{"compound": "CaPtGa₂", "space_group": "Cmcm, #63", "method": "PET-OMAD-S (machine-learned potential)", "formation energy [eV/atom]": -0.8}
{"compound": "TiPdAu2", "space_group": "Pmmn", "method": "PBEsol", "formation energy [eV/atom]": -0.5}
{"compound": "La2Pt2In", "space_group": "P4/mbm", "method": "PET-OMAD-S (machine-learned potential)", "formation energy [eV/atom]": -1.0}
{"compound": "Cs₂NbCl₄Br₂", "space_group": "I4/mmm, #139", "method": "PBEsol", "formation energy [eV/atom]": -1.6}
{"compound": "RuAl3", "space_group": "P42/mnm", "method": "r2SCAN-L", "remark": "doubtful: it includes the strain energy of another functional's geometry", "formation energy [eV/atom]": -0.5}
{"compound": "stannite-type Cu₂ZnGeTe₄", "method": "r2SCAN", "formation energy [eV/atom]": -0.2}
{"compound": "Nb2Sn3S6Se4", "space_group": "Cm", "method": "rev-vdW-DF2", "remark": "doubtful: it includes the strain energy of another functional's geometry", "formation energy [eV/atom]": -0.6}
{"compound": "Rb₂AlGaSe₃S", "space_group": "P1, #1", "method": "PBEsol", "formation energy [eV/atom]": -1.1}
{"compound": "Co3NiB4", "space_group": "Cm", "method": "HSE06", "remark": "doubtful: it includes the strain energy of another functional's geometry", "formation energy [eV/atom]": -0.1}
{"compound": "PtTa₂S₄Se₂", "space_group": "C2/m, #12", "method": "r2SCAN+SOC", "remark": "doubtful: it includes the strain energy of another functional's geometry", "formation energy [eV/atom]": -0.9}
{"compound": "γ-InSe", "space_group": "R3m", "method": "rev-vdW-DF2", "formation energy [eV/atom]": -0.5, "observed": "formation enthalpy -118 kJ/mol (rhombohedral, 298 K)"}
{"compound": "BiSb₃S₂Se₂Te₂", "space_group": "Pm, #6", "method": "rev-vdW-DF2", "formation energy [eV/atom]": -0.3}
{"compound": "TaVGe", "space_group": "Pnma, #62", "method": "AM05", "remark": "doubtful: it includes the strain energy of another functional's geometry", "formation energy [eV/atom]": -0.5}
{"compound": "Mg₂Zn₂S₃Te", "space_group": "Cm, #8", "method": "PET-MAD-S 1.6 (machine-learned potential)", "formation energy [eV/atom]": -1.1}
{"compound": "Cs₆K₄AgAuBi₄", "space_group": "C2/m, #12", "method": "PBEsol", "formation energy [eV/atom]": -0.4}
{"compound": "MgLaZn₂In", "space_group": "F222, #22", "method": "r2SCAN", "formation energy [eV/atom]": -0.4}
{"compound": "Y₄Lu₄C₃N", "space_group": "C2/m, #12", "method": "r2SCAN+SOC", "remark": "doubtful: it includes the strain energy of another functional's geometry", "formation energy [eV/atom]": -0.7}
{"compound": "Ba₂CuAg₃O₄", "space_group": "C2/m, #12", "method": "PBEsol+D3(BJ)", "formation energy [eV/atom]": -1.3}
{"compound": "Sc₂SiS", "space_group": "R3̄m, #166", "method": "PBEsol", "formation energy [eV/atom]": -1.4}
{"compound": "Y2Sc2Ag7Hg", "space_group": "P1", "method": "r2SCAN", "remark": "doubtful: it includes the strain energy of another functional's geometry", "formation energy [eV/atom]": -0.3}
{"compound": "La₃Al₂Sn₂", "space_group": "Immm, #71", "method": "r2SCAN+SOC", "remark": "doubtful: it includes the strain energy of another functional's geometry", "formation energy [eV/atom]": -0.8}
{"compound": "Pd₃Si₄", "space_group": "C2/m, #12", "method": "HSE06", "remark": "doubtful: it includes the strain energy of another functional's geometry", "formation energy [eV/atom]": -0.4}
{"compound": "Sn3TeSe8", "space_group": "R-3m", "system": "sheet, 1 layer", "method": "TM", "remark": "doubtful: it includes the strain energy of another functional's geometry", "formation energy [eV/atom]": -0.3}
{"compound": "Rb₂CdF₂Cl₂", "space_group": "I4/mmm, #139", "method": "r2SCAN", "formation energy [eV/atom]": -2.4}
{"compound": "CsRbCd2OSe2", "space_group": "P-1", "method": "PBEsol", "formation energy [eV/atom]": -1.0}
{"compound": "CdHgAsBr", "space_group": "Pmma, #51", "system": "nanosheet, layer count 1", "method": "r2SCAN+D3(BJ)", "formation energy [eV/atom]": -0.4}
{"compound": "R-Nb2O5", "space_group": "C2/m", "method": "MACE-MPA-0 (machine-learned potential)", "formation energy [eV/atom]": -2.7, "observed": "Nb2O5 (phase not stated): formation enthalpy -463.2 kcal/mol, or -2.869 eV/atom (298 K)"}
{"compound": "Y₂Ni₆B", "space_group": "Fm3̄m, #225", "method": "HSE06", "remark": "doubtful: it includes the strain energy of another functional's geometry", "formation energy [eV/atom]": -0.4}
{"compound": "Ba₃SrSn₂O₈", "space_group": "Amm2, #38", "method": "PBEsol+D3", "remark": "doubtful: it includes the strain energy of another functional's geometry", "formation energy [eV/atom]": -2.7}
{"compound": "Sr6InAl", "space_group": "I4/mmm", "method": "LDA", "remark": "doubtful: it includes the strain energy of another functional's geometry", "formation energy [eV/atom]": -0.1}
{"compound": "Bi2SbTe", "space_group": "R-3m", "method": "LDA", "remark": "doubtful: it relaxed to a cell whose proportions differ from the given one's by over 8%", "formation energy [eV/atom]": 0.0}
{"compound": "V₄CuNi₃", "space_group": "Fmm2, #42", "method": "PBEsol", "formation energy [eV/atom]": -0.1}